Calculated properties

Formula & System & Functional & Remark & Result \\
\hline
Si(100)-(2×1), with one H on each dimer atom & band of the Si-Si stretch of Si bonded to three C and Si (mixed with the motion of the slab's own bonds; one mode per cell) at the reacting site after the step Si-H* + SiMe3Cl → Si-SiMe3* + HCl, 1.2 nm² cell & r²SCAN+rVV10 & the product may have lower forms; less sure, as it couples to atoms that were held & weight of the assigned motion in the band 65 % \\
pristine (010) facet of β-phase Ga2O3 & surface O atom (bonded to 2 Ga, and to Hf of the adsorbate; 0.1 Å below the adsorbate-free surface's top heavy atom) beside the adsorbed product of the step Hf(NMe2)4 → Hf(NMe2)3* + NMe2*, coverage 0.73 per nm² & PBEsol ΔSCF on r²SCAN+rVV10 geometries & its lab check passed, but had no case like this; the surface is metastable, as it has a lower form; the product may have lower forms & O 1s core-level binding energy (CLBE, from the surface's pre-adsorption vacuum level, aligned to one measured peak) 536.88 eV; E_B(O 1s) − E_B(substrate O 1s) 0.46 eV \\
amorphous In-Zn oxide (In:Zn = 2:1) & H atom (neighbours Zn at 1.72 Å (which has 3 O), In at 1.87 Å (3 O); nearest O at 2.65 and 2.77 Å) at an O vacancy with one H 3.3 Å away (charge 0; as H on metal; the missing O was bonded to 1 In and 2 Zn; the metals nearest to the vacant site are In at 2.0 Å, In at 2.0 Å, In at 2.6 Å, In at 2.7 Å and In at 3.8 Å) & LAK on r²SCAN geometries & a learned potential made the glass; it may ionize in a larger cell; this form is never the stable one in HSE06 & site-projected s spin magnetisation (PAW sphere) 0.029 electrons \\
amorphous Ga-Zn oxide (Ga:Zn = 2:1) & O atom (bonded to 2 Ga and 1 Zn; 2.71 Å from the defect) at interstitial H (charge +1; as a hydroxyl; nearest metals Ga at 2.3 Å, Ga at 2.4 Å, Ga at 2.6 Å, Ga at 3.3 Å and Ga at 3.3 Å) & r²SCAN & such values missed their lab check; a learned potential made the glass; the sign means little, as η is near 1 & ¹⁷O quadrupolar coupling constant C_Q -4.08 MHz; η (EFG) 0.99 \\
H-passivated GaP(001) 2×2 surface & reaction GaCl3(g) + H* → GaCl2* + HCl(g) (exchange with a surface group; the molecule's Cl atom bonds to the surface group's H atom, and the rest of the molecule stays on the surface) at a surface P atom, one H on each dimer, 1.18 nm² cell & r²SCAN+rVV10 & - & zero-point energy correction to the adsorption energy before reaction 0.02 eV; reaction zero-point energy change ΔZPE (infinitely separated reactants to infinitely separated products) -0.07 eV \\
indium zinc oxide (amorphous, 1 In per 1 Zn) & O atom (bonded to 2 In and 2 Zn at 1.98 to 2.23 Å), defect-free, quenched sample 5 & r²SCAN & such values missed their lab check; a learned potential made the glass & ¹⁷O quadrupolar coupling constant C_Q -2.23 MHz; η (EFG) 0.48 \\
hexagonal La2O3 & defect pair of F at the O position and an O vacancy, in its lowest form at each charge & DD-r²SCAN & not checked against measurements & ΔV_rel (q = -1, E_F = E_V) 5.7 Å3; ΔV_rel (q = -1, E_F = E_C) 5.2 Å3 \\
amorphous MgSiO3 & reaction Si-O + HBr → Si-Br + H-O of one molecule with one Si-O bond, at one 1.64 Å bond picked for a low transition state, with the attacked Si bonded to 4 O, and the leaving O to 2 Si and 1 Mg at angles of 124° and 130° to the bond & r²SCAN+rVV10 & barely checked against measurements; a learned potential made the glass; other bonds change too; probably about 0.2 eV too low, to judge by coupled cluster on molecules; the search is unsure in glasses with a metal; includes the molecule's move from another atom, where it may react more easily & transition-state energy above the molecule's lowest state beside the bond 0.96 eV \\
gallium zinc oxide (amorphous, 1 Ga per 1 Zn) & Zn atom (bonded to 4 O; 3.65 Å from the defect) at an O vacancy holding two H (charge +2; as one H on metal and a hydroxyl; the missing O was bonded to 2 Ga and 1 Zn; nearest metals Ga at 1.7 Å, Ga at 1.9 Å, Zn at 2.3 Å, Zn at 2.7 Å and Ga at 3.4 Å) & r²SCAN & not checked against measurements; a learned potential made the glass; without the cell's charged background, about 0.2 eV higher per unit of positive charge; with the core hole its sign may differ & initial-state ΔBE(Zn 1s) vs. the Zn mean in the defect-free film -0.21 eV; Zn 1s BE shift (initial state only, same atom, defective minus pristine) 0.01 eV \\
adsorbed ZrCl4 on graphite(0001) & coverage 0.77 per nm², intact & rev-vdW-DF2//r²SCAN+rVV10 & not checked against measurements & adsorption energy (negative if bound) -0.44 eV \\
4H-SiC & defect pair of a C interstitial and a C interstitial, net spin 0 μB at charge +2 and 1 μB at charge +1 & DD-r²SCAN & from an extrapolated curve; such barriers missed their lab check, and real ones can be far lower & ΔE_b for electron capture, q = +2 (classical, from potential energy curves along the configuration coordinate) 2.25 eV \\
amorphous multicomponent oxide with In, Ga and Zn cations in a mole ratio of 1:4:1 & Ga atom (bonded to 5 O and 1 H; to 6 O without the defect; 1.93 Å from the defect) at an O vacancy holding one H (charge -1; as H on metal; the missing O was bonded to 1 In and 3 Ga; nearest metals Ga at 1.8 Å, Ga at 2.0 Å, In at 2.5 Å, Ga at 2.5 Å and Ga at 3.1 Å) & r²SCAN & such values missed their lab check; a learned potential made the glass; metals trap two of the electrons, and in HSE06 such forms are almost never as stable as charge +1 & ⁷¹Ga quadrupole coupling constant (C_Q) -9.3 MHz; η (EFG) 0.63 \\